Computed values

hexagonal Ba-Sn compound BaSn2 (P63/mmc) by r2SCAN meta-GGA → calculated SOC-corrected band gap 0.00 eV
hexagonal La-Bi compound La5Bi3 (P63/mcm) by r2SCAN+rVV10 → calculated SOC-corrected band gap 0.00 eV
Sr2GdIrO6 (P21/c) by r2SCAN meta-GGA → calculated SOC-corrected band gap 0.00 eV
tetragonal Ba-Au-Al compound Ba2AuAl7 (P4mm) by r2SCAN meta-GGA → calculated SOC-corrected band gap 0.00 eV
monoclinic Ba-Pd-Bi compound Ba3Pd4Bi2 (C2/m) by HSE06 hybrid DFT → calculated SOC-corrected band gap 0.00 eV
cubic Y-Rh-Ir compound Y2RhIr (Fm-3m) by r2SCAN meta-GGA → calculated SOC-corrected band gap 0.00 eV
tetragonal Bi2CLa2Sc2 (I4/mmm) by r2SCAN+rVV10 → calculated SOC-corrected band gap 0.00 eV
tetragonal Mn-Co-Pt compound Mn2CoPt (P4/mmm) by r2SCAN meta-GGA → calculated SOC-corrected band gap 0.00 eV
tetragonal Y-Ni-Sn compound Y5Ni2Sn (I4/mcm) by r2SCAN meta-GGA → calculated SOC-corrected band gap 0.00 eV
La2Pt6Ge (C2/m) by r2SCAN meta-GGA → calculated SOC-corrected band gap 0.00 eV
triclinic KCmCl4 (P-1) by r2SCAN+rVV10 → calculated SOC-corrected band gap 3.68 eV
Hf3CoAl3Ge2 (P-62m) by r2SCAN meta-GGA → calculated SOC-corrected band gap 0.00 eV
monoclinic tantalum palladium telluride (Ta2PdTe6) (C2/m) by HSE06 hybrid DFT → calculated SOC-corrected band gap 0.00 eV
SrAg4Au2 (Cmmm) by r2SCAN meta-GGA → calculated SOC-corrected band gap 0.00 eV
Ti4Fe3Ir (P4/mmm) by r2SCAN meta-GGA → calculated SOC-corrected band gap 0.00 eV
orthorhombic nickel indium phosphide (Ni2InP) (Pmmn) by HSE06 hybrid DFT → calculated SOC-corrected band gap 0.00 eV
Mg4GaBi2 (P1) by r2SCAN meta-GGA → calculated SOC-corrected band gap 0.00 eV
trigonal tantalum nickel phosphide (TaNiP8) (P-31c) by HSE06 hybrid DFT → calculated SOC-corrected band gap 0.00 eV
CmS2Br2 (C2/m) by r2SCAN+rVV10 → calculated SOC-corrected band gap 1.50 eV
cubic Ba-Ir-Au-Zn compound Ba2IrAuZn6 (Fm-3m) by r2SCAN meta-GGA → calculated SOC-corrected band gap 0.00 eV
tetragonal yttrium magnesium iridium germanide (Y2MgIr4Ge3) (P-4m2) by r2SCAN meta-GGA → calculated SOC-corrected band gap 0.00 eV
orthorhombic Ba-Au-Sn compound Ba2Au5Sn3 (Ibam) by r2SCAN meta-GGA → calculated SOC-corrected band gap 0.00 eV
rhombohedral sodium scandium aluminum sulfide (Na4Sc3AlS8) (R-3m) by HSE06 hybrid DFT → calculated SOC-corrected band gap 2.41 eV
cubic ordered Ta0.5Nb0.5Cr2 (F-43m) by r2SCAN meta-GGA → calculated SOC-corrected band gap 0.00 eV